DFT results

Compound; Space group; System; Theory; Remark; Result
Sc5RuPd4; P4/mmm; (110) surface, 9.1 Å film; r²SCAN+SOC; doubtful: it includes the strain energy of another functional's geometry; γ_surf 1.46 J m-2
Ge1 La2 Pd4 Sn3; C222, No. 21; point defect Mg_Sn (4-fold site), 1 in 9; r2SCAN meta-GGA; doubtful: the k-mesh, or the interpolation on it, may be too coarse; "lattice parameter a 6.417 Å; unit-cell parameter b 6.460 Å"
Ba2 La1 O6 Ru1; P-1, No. 2; point defect Co_Ru, 1 in 4; HISS; "not the ground state; doubtful"; calculated max. energy gap near EF 1.986 eV
A15 V3Pt; Pm-3n, No. 223; point defect Nb_V, 1 in 24; r2SCAN meta-GGA; -; "lattice parameter a 4.802 Å; mean dopant–neighbour distance over the 14 closest atoms 2.828 Å; lattice volume change on a per-atom basis 1.184 %"
Al1 Ga3 Pt2 Sc2; Cm, No. 8; (010) surface plane, 8.4 Å film; r2SCAN meta-GGA; -; work function Φ 4.43 eV
Mn1 P1 Rh1; Pnma, No. 62; (001) surface plane, 7.0 Å film; HSE06 hybrid DFT; doubtful: it includes the strain energy of another functional's geometry; γ_surf 1.43 J m-2
As2 O6 Ra1; P-31m, No. 162; (10-11) surface plane, 3.5 Å film; DFT (PBEsol); -; γ_surf 0.38 J m-2
Hg1 Mg1 Te4 Zn2; P3m1, No. 156; (11-20) surface plane, 4.4 Å film; DFT (PBEsol); -; γ_surf 0.22 J m-2